Computed values

Within r2SCAN with a full core hole, an O atom (of a hydroxyl; neighbours In at 2.09 Å (which has 5 O), Zn at 2.09 Å (4 O), In at 2.27 Å (6 O); H at 1.001 Å; 1.0 Å from the defect) at interstitial H (charge +1; as a hydroxyl; nearest metals In at 2.4 Å, In at 2.7 Å, Zn at 2.8 Å, Ga at 2.8 Å and In at 2.9 Å) in InGaZnO4 in the amorphous state (remark: such values missed their lab check; a learned potential made the glass) is found to have a ΔE_onset (O K-edge XAS, relative to the same atom without the defect) of 2.03 eV and an O K-edge XAS centroid shift vs. the same atom in the defect-free structure of 0.93 eV.